{"compound": "gaseous Zn(OH)(dmap)", "system": "name: (1-dimethylamino-2-propoxo)(hydroxo)zinc", "method": "binary-encounter-Bethe (BEB) theory on Hartree-Fock orbitals with an ωB97M-V threshold", "remark": "not checked against measurements", "total electron-impact ionization cross section at 10 eV [Å²]": 0.135, "total electron-impact ionization cross section at 12 eV [Å²]": 0.503, "total electron-impact ionization cross section at 15 eV [Å²]": 1.82, "total electron-impact ionization cross section at 20 eV [Å²]": 5.59, "total electron-impact ionization cross section at 30 eV [Å²]": 11.9, "total electron-impact ionization cross section at 50 eV [Å²]": 18.0}
{"compound": "gaseous InCl2(dmp)", "system": "name: dichloro(3-dimethylaminopropyl)indium", "method": "binary-encounter-Bethe (BEB) theory on Hartree-Fock orbitals with an ωB97M-V threshold", "remark": "not checked against measurements", "total electron-impact ionization cross section at 10 eV [Å²]": 0.0972, "total electron-impact ionization cross section at 12 eV [Å²]": 0.573, "total electron-impact ionization cross section at 15 eV [Å²]": 2.95, "total electron-impact ionization cross section at 20 eV [Å²]": 8.14, "total electron-impact ionization cross section at 30 eV [Å²]": 15.8, "total electron-impact ionization cross section at 50 eV [Å²]": 22.6}
{"compound": "gaseous Os(OH)2", "system": "name: dihydroxoosmium", "method": "binary-encounter-Bethe (BEB) theory on Hartree-Fock orbitals with an ωB97M-V threshold", "remark": "not checked against measurements; its ionization threshold is unsure; Hartree-Fock's electronic state may differ from DFT's; a ground state's spin is unsure", "total electron-impact ionization cross section at 10 eV [Å²]": 0.165, "total electron-impact ionization cross section at 12 eV [Å²]": 0.566, "total electron-impact ionization cross section at 15 eV [Å²]": 1.45, "total electron-impact ionization cross section at 20 eV [Å²]": 3.25, "total electron-impact ionization cross section at 30 eV [Å²]": 5.92, "total electron-impact ionization cross section at 50 eV [Å²]": 8.17}
{"compound": "gaseous GeCl3(StBu)", "system": "name: (tert-butanethiolato)trichlorogermane", "method": "binary-encounter-Bethe (BEB) theory on Hartree-Fock orbitals with an ωB97M-V threshold", "remark": "not checked against measurements", "total electron-impact ionization cross section at 10 eV [Å²]": 0.0878, "total electron-impact ionization cross section at 12 eV [Å²]": 0.486, "total electron-impact ionization cross section at 15 eV [Å²]": 2.61, "total electron-impact ionization cross section at 20 eV [Å²]": 8.44, "total electron-impact ionization cross section at 30 eV [Å²]": 16.8, "total electron-impact ionization cross section at 50 eV [Å²]": 23.7}
{"compound": "gaseous BH(OH)", "system": "name: hydrido(hydroxo)boron", "method": "binary-encounter-Bethe (BEB) theory on Hartree-Fock orbitals with an ωB97M-V threshold", "remark": "not checked against measurements", "total electron-impact ionization cross section at 10 eV [Å²]": 0.198, "total electron-impact ionization cross section at 12 eV [Å²]": 0.418, "total electron-impact ionization cross section at 15 eV [Å²]": 0.685, "total electron-impact ionization cross section at 20 eV [Å²]": 1.46, "total electron-impact ionization cross section at 30 eV [Å²]": 2.73, "total electron-impact ionization cross section at 50 eV [Å²]": 3.80}
{"compound": "gaseous BH3(py)", "system": "name: trihydrido(pyridine)boron", "method": "binary-encounter-Bethe (BEB) theory on Hartree-Fock orbitals with an ωB97M-V threshold", "remark": "not checked against measurements", "total electron-impact ionization cross section at 10 eV [Å²]": 0.0495, "total electron-impact ionization cross section at 12 eV [Å²]": 0.703, "total electron-impact ionization cross section at 15 eV [Å²]": 2.26, "total electron-impact ionization cross section at 20 eV [Å²]": 5.17, "total electron-impact ionization cross section at 30 eV [Å²]": 9.81, "total electron-impact ionization cross section at 50 eV [Å²]": 13.8}
{"compound": "gaseous GeMe3(OtBu)", "system": "name: (tert-butoxy)trimethylgermane", "method": "binary-encounter-Bethe (BEB) theory on Hartree-Fock orbitals with an ωB97M-V threshold", "remark": "not checked against measurements", "total electron-impact ionization cross section at 10 eV [Å²]": 0.124, "total electron-impact ionization cross section at 12 eV [Å²]": 0.537, "total electron-impact ionization cross section at 15 eV [Å²]": 2.11, "total electron-impact ionization cross section at 20 eV [Å²]": 7.41, "total electron-impact ionization cross section at 30 eV [Å²]": 15.4, "total electron-impact ionization cross section at 50 eV [Å²]": 22.2}
{"compound": "gaseous GeEtCl2", "system": "name: dichloro(ethyl)germanium", "method": "binary-encounter-Bethe (BEB) theory on Hartree-Fock orbitals with an ωB97M-V threshold", "remark": "not checked against measurements", "total electron-impact ionization cross section at 10 eV [Å²]": 0.172, "total electron-impact ionization cross section at 12 eV [Å²]": 0.433, "total electron-impact ionization cross section at 15 eV [Å²]": 1.90, "total electron-impact ionization cross section at 20 eV [Å²]": 5.40, "total electron-impact ionization cross section at 30 eV [Å²]": 10.2, "total electron-impact ionization cross section at 50 eV [Å²]": 14.1}
{"compound": "gaseous SeCl(OMe)", "system": "name: chloro(methoxo)selenium", "method": "binary-encounter-Bethe (BEB) theory on Hartree-Fock orbitals with an ωB97M-V threshold", "remark": "not checked against measurements", "total electron-impact ionization cross section at 10 eV [Å²]": 0.200, "total electron-impact ionization cross section at 12 eV [Å²]": 0.614, "total electron-impact ionization cross section at 15 eV [Å²]": 1.67, "total electron-impact ionization cross section at 20 eV [Å²]": 4.02, "total electron-impact ionization cross section at 30 eV [Å²]": 7.45, "total electron-impact ionization cross section at 50 eV [Å²]": 10.3}
{"compound": "gaseous IrMeCl2", "system": "name: dichloro(methyl)iridium", "method": "binary-encounter-Bethe (BEB) theory on Hartree-Fock orbitals with an ωB97M-V threshold", "remark": "not checked against measurements; Hartree-Fock's electronic state may differ from DFT's", "total electron-impact ionization cross section at 10 eV [Å²]": 0.0336, "total electron-impact ionization cross section at 12 eV [Å²]": 0.250, "total electron-impact ionization cross section at 15 eV [Å²]": 1.61, "total electron-impact ionization cross section at 20 eV [Å²]": 4.81, "total electron-impact ionization cross section at 30 eV [Å²]": 9.31, "total electron-impact ionization cross section at 50 eV [Å²]": 13.0}
{"compound": "gaseous Mg(OMe)2", "system": "name: dimethoxomagnesium", "method": "binary-encounter-Bethe (BEB) theory on Hartree-Fock orbitals with an ωB97M-V threshold", "remark": "not checked against measurements", "total electron-impact ionization cross section at 10 eV [Å²]": 0.0995, "total electron-impact ionization cross section at 12 eV [Å²]": 0.704, "total electron-impact ionization cross section at 15 eV [Å²]": 1.81, "total electron-impact ionization cross section at 20 eV [Å²]": 4.19, "total electron-impact ionization cross section at 30 eV [Å²]": 7.80, "total electron-impact ionization cross section at 50 eV [Å²]": 10.9}
{"compound": "gaseous Pt(CO)2(CNMe)", "system": "name: dicarbonyl(methyl isocyanide)platinum", "method": "binary-encounter-Bethe (BEB) theory on Hartree-Fock orbitals with an ωB97M-V threshold", "remark": "not checked against measurements; Hartree-Fock's electronic state may differ from DFT's", "total electron-impact ionization cross section at 10 eV [Å²]": 0.565, "total electron-impact ionization cross section at 12 eV [Å²]": 1.45, "total electron-impact ionization cross section at 15 eV [Å²]": 2.99, "total electron-impact ionization cross section at 20 eV [Å²]": 5.95, "total electron-impact ionization cross section at 30 eV [Å²]": 11.3, "total electron-impact ionization cross section at 50 eV [Å²]": 16.1}
{"compound": "gaseous In(OAc)2", "system": "name: bis(acetato)indium", "method": "binary-encounter-Bethe (BEB) theory on Hartree-Fock orbitals with an ωB97M-V threshold", "remark": "not checked against measurements", "total electron-impact ionization cross section at 10 eV [Å²]": 0.209, "total electron-impact ionization cross section at 12 eV [Å²]": 0.425, "total electron-impact ionization cross section at 15 eV [Å²]": 1.28, "total electron-impact ionization cross section at 20 eV [Å²]": 4.14, "total electron-impact ionization cross section at 30 eV [Å²]": 9.34, "total electron-impact ionization cross section at 50 eV [Å²]": 14.7}
{"compound": "gaseous Zr(OMe)4", "system": "name: tetramethoxozirconium", "method": "binary-encounter-Bethe (BEB) theory on Hartree-Fock orbitals with an ωB97M-V threshold", "remark": "not checked against measurements; Hartree-Fock's electronic state may differ from DFT's", "total electron-impact ionization cross section at 10 eV [Å²]": 0.0884, "total electron-impact ionization cross section at 12 eV [Å²]": 0.729, "total electron-impact ionization cross section at 15 eV [Å²]": 2.54, "total electron-impact ionization cross section at 20 eV [Å²]": 6.56, "total electron-impact ionization cross section at 30 eV [Å²]": 13.3, "total electron-impact ionization cross section at 50 eV [Å²]": 19.5}
{"compound": "gaseous SiH(NHMe)", "system": "name: hydrido(methylamido)silicon", "method": "binary-encounter-Bethe (BEB) theory on Hartree-Fock orbitals with an ωB97M-V threshold", "remark": "not checked against measurements", "total electron-impact ionization cross section at 10 eV [Å²]": 0.394, "total electron-impact ionization cross section at 12 eV [Å²]": 1.08, "total electron-impact ionization cross section at 15 eV [Å²]": 2.18, "total electron-impact ionization cross section at 20 eV [Å²]": 4.16, "total electron-impact ionization cross section at 30 eV [Å²]": 6.90, "total electron-impact ionization cross section at 50 eV [Å²]": 8.86}
{"compound": "gaseous Al(hfac)", "system": "name: (hexafluoroacetylacetonato)aluminium", "method": "binary-encounter-Bethe (BEB) theory on Hartree-Fock orbitals with an ωB97M-V threshold", "remark": "not checked against measurements", "total electron-impact ionization cross section at 10 eV [Å²]": 0.502, "total electron-impact ionization cross section at 12 eV [Å²]": 1.18, "total electron-impact ionization cross section at 15 eV [Å²]": 2.20, "total electron-impact ionization cross section at 20 eV [Å²]": 4.03, "total electron-impact ionization cross section at 30 eV [Å²]": 8.80, "total electron-impact ionization cross section at 50 eV [Å²]": 14.2}